[optB88-vdW//rev-vdW-DF2] elementary step CH3C(C)O* + * → CH3CO* + C* on Ru(0001) (remark: the same calculation in rev-vdW-DF2 missed its lab check): activation barrier from the adsorbed reactant = 0.51 eV
[rev-vdW-DF2] MoOBr2(ads) → MoBr2(ads) + O(ads) on the Mo(321) surface (remark: this method missed its lab check; a pose with a barely broken bond is lower; further bonds break past the saddle): activation barrier from the adsorbed reactant = 0.24 eV